With TASK on r2SCAN+rVV10 geometries, we obtain for a tetragonal BaTiO3(001) thin film (space group P4mm) with platinum (001) top and bottom electrodes shorted together (N = 17 cation planes, TiO2-terminated, fcc Pt with the film's in-plane lattice constant, sharp-interface single-domain model, Al on all terminal cation sites of the top interface, P oriented from the bottom interface toward the top) (remark: not checked against measurements; carriers spilled into the film in r2SCAN+rVV10, so barriers and fields reflect a pinned band edge, not the interface; carriers spilled into the film in r2SCAN+rVV10, so barriers and fields reflect a pinned band edge, not the interface in the reference capacitor) a top-interface n-type SBH change from its stoichiometric value of 0.07 eV. With TASK on r2SCAN+rVV10 geometries, we obtain for a shorted capacitor of wurtzite Al0.67Sc0.33N (0001) between W(110) electrodes (8 cation planes thick, ordered alloy with zigzag chains of the rarer cation, bcc W strained to fit the film, abrupt single-domain model, with 1/3 N removed for each outermost cation at its top interface, polarized away from the top interface) (remark: not checked against measurements) a top-interface n-type SBH change from its stoichiometric value of -0.05 eV. Calculations on ferroelectric orthorhombic (Pca2_1) Hf0.5Zr0.5O2(001) sandwiched between RuAl(110) electrodes under short-circuit conditions (8 cation planes thick, ordered alloy, CsCl-type RuAl strained to fit the film, abrupt single-domain model, polarization counted from cubic fluorite, with 1 O added for each outermost cation at its top interface, polarized toward the top interface) with PBEsol on r2SCAN+rVV10 geometries (remark: not checked against measurements) yield a top-interface n-type SBH change from its stoichiometric value of -0.11 eV. Calculations on a shorted capacitor of wurtzite AlN (0001) between Ti-ended TiN(111) electrodes (8 cation planes thick, rock-salt TiN strained to fit the film, abrupt single-domain model, with 2/3 N added for each outermost cation at its top interface, polarized away from the top interface) with r2SCAN+rVV10 (remark: not checked against measurements; an electrode reconstructed; sensitive to spin in the reference capacitor) yield a top-interface n-type SBH change from its stoichiometric value of 1.01 eV. Calculations on a short-circuited Ir(111)/Hf0.5Zr0.5O2(111)/Ir(111) capacitor with the film in the ferroelectric Pca2_1 phase (6 cation planes thick, ordered alloy, fcc Ir strained to fit the film, abrupt single-domain model, polarization counted from cubic fluorite, with 1/2 O added for each outermost cation at its top interface, polarized toward the top interface) with r2SCAN+rVV10 (remark: not checked against measurements) yield a top-interface n-type SBH change from its stoichiometric value of 0.36 eV. With r2SCAN+rVV10, we obtain for a shorted capacitor of polar (Pca21) Hf0.5Zr0.5O2 (001) between W(110) electrodes (8 cation planes thick, ordered alloy, bcc W strained to fit the film, abrupt single-domain model, polarization counted from cubic fluorite, with La in place of all the outermost cations and 1/2 O removed for each outermost cation at its top interface, polarized away from the top interface) (remark: not checked against measurements) a top-interface n-type SBH change from its stoichiometric value of 0.73 eV. With RPBE on r2SCAN+rVV10 geometries, we obtain for a zero-bias MIM junction of FE HfO2(111) (Pca2_1) with Ru(0001) on both sides (6 cation planes thick, hcp Ru strained to fit the film, abrupt single-domain model, polarization counted from cubic fluorite, with 1/2 O added and 1/2 H added for each outermost cation at its top interface, polarized toward the top interface) (remark: not checked against measurements) a top-interface n-type SBH change from its stoichiometric value of 0.06 eV. Calculations on a short-circuited Rh(111)/Hf0.5Zr0.5O2(111)/Rh(111) capacitor with the film in the ferroelectric Pca2_1 phase (6 cation planes thick, ordered alloy, fcc Rh strained to fit the film, abrupt single-domain model, polarization counted from cubic fluorite, with 1 O added for each outermost cation at its top interface, polarized toward the top interface) with TASK on r2SCAN+rVV10 geometries (remark: not checked against measurements) yield a top-interface n-type SBH change from its stoichiometric value of 0.94 eV. Calculations on (001)-oriented polar orthorhombic ZrO2 (space group Pca2_1) between short-circuited titanium-terminated TiN(111) electrodes (8 cation planes thick, rock-salt TiN strained to fit the film, abrupt single-domain model, polarization counted from cubic fluorite, with 1/2 O removed and 1/2 N added for each outermost cation at its top interface, polarized away from the top interface) with PBEsol on r2SCAN+rVV10 geometries (remark: not checked against measurements; a band edge is near the Fermi level in r2SCAN+rVV10, so carriers may spill into the film; electrons in the film probably pin an interface's barrier; a band edge is near the Fermi level in r2SCAN+rVV10, so carriers may spill into the film in the reference capacitor; electrons in the film probably pin an interface's barrier in the reference capacitor) yield a top-interface n-type SBH change from its stoichiometric value of 0.12 eV. With PBEsol on r2SCAN+rVV10 geometries, we obtain for (001)-oriented polar orthorhombic Hf0.5Zr0.5O2 (space group Pca2_1) between short-circuited titanium-terminated TiN(111) electrodes (8 cation planes thick, ordered alloy, rock-salt TiN strained to fit the film, abrupt single-domain model, polarization counted from cubic fluorite, with 1 O added for each outermost cation at its top interface, polarized toward the top interface) (remark: not checked against measurements; a band edge is near the Fermi level in r2SCAN+rVV10, so carriers may spill into the film; electrons in the film probably pin an interface's barrier; the reference film became distorted at an interface) a top-interface n-type SBH change from its stoichiometric value of -0.05 eV. Calculations on a shorted capacitor of polar (Pca21) Hf0.5Zr0.5O2 (001) between Ta-ended TaN(111) electrodes (8 cation planes thick, ordered alloy, rock-salt TaN strained to fit the film, abrupt single-domain model, polarization counted from cubic fluorite, with 1/2 O removed and 1/2 N added for each outermost cation at its top interface, polarized away from the top interface) with PBEsol on r2SCAN+rVV10 geometries (remark: not checked against measurements; an electrode reconstructed; an electrode reconstructed in the reference capacitor) yield a top-interface n-type SBH change from its stoichiometric value of 0.33 eV. With RPBE on r2SCAN+rVV10 geometries, we obtain for a zero-bias MIM junction of FE Hf0.5Zr0.5O2(111) (Pca2_1) with Ru(0001) on both sides (6 cation planes thick, ordered alloy, hcp Ru strained to fit the film, abrupt single-domain model, polarization counted from cubic fluorite, with Hf in place of all the outermost cations at its top interface, polarized away from the top interface) (remark: not checked against measurements) a top-interface n-type SBH change from its stoichiometric value of -0.07 eV. With PBEsol on r2SCAN+rVV10 geometries, we obtain for (001)-oriented polar orthorhombic Hf0.5Zr0.5O2 (space group Pca2_1) between short-circuited oxygen-terminated RuO2(100) electrodes (8 cation planes thick, ordered alloy, rutile RuO2 strained to fit the film, abrupt single-domain model, polarization counted from cubic fluorite, with 1/2 O added and 1/2 H added for each outermost cation at its top interface, polarized toward the top interface) (remark: not checked against measurements; sensitive to spin; sensitive to spin in the reference capacitor; the reference film became distorted at an interface) a top-interface n-type SBH change from its stoichiometric value of 1.57 eV. With RPBE on r2SCAN+rVV10 geometries, we obtain for a short-circuited metal-insulator-metal stack (metal: Mo(110), insulator: wurtzite Al0.67Sc0.33N(0001)) (8 cation planes thick, ordered alloy with zigzag chains of the rarer cation, bcc Mo strained to fit the film, single domain, with Ga in place of all the outermost cations at its top interface, polarized away from the top interface) (remark: not checked against measurements; an interface reacted) a top-interface n-type SBH change from its stoichiometric value of -0.38 eV. Calculations on a short-circuited metal-insulator-metal stack (metal: Pt(111), insulator: wurtzite AlN(0001)) (8 cation planes thick, fcc Pt strained to fit the film, single domain, with 1/3 F added for each outermost cation at its top interface, polarized away from the top interface) with RPBE on r2SCAN+rVV10 geometries (remark: not checked against measurements; an interface reacted; an electrode reconstructed in the reference capacitor) yield a top-interface n-type SBH change from its stoichiometric value of -0.39 eV. With RPBE on r2SCAN+rVV10 geometries, we obtain for a shorted parallel-plate capacitor made of (0001)-oriented WZ Al0.67Sc0.33N and (111)-oriented, titanium-terminated TiN electrodes (8 cation planes thick, ordered alloy with zigzag chains of the rarer cation, rock-salt TiN strained to fit the film, single domain, with Si in place of all the outermost cations at its top interface, polarized toward the top interface) (remark: not checked against measurements; the electrode is strained by up to 5.6%) a top-interface n-type SBH change from its stoichiometric value of 0.09 eV.